First-principles data

Task: estimate the PET-OMAD-S+D3(BJ) (machine-learned potential) result for MgCd3Te4 in P3m1.
Answer: V/N 32.7 Å³/atom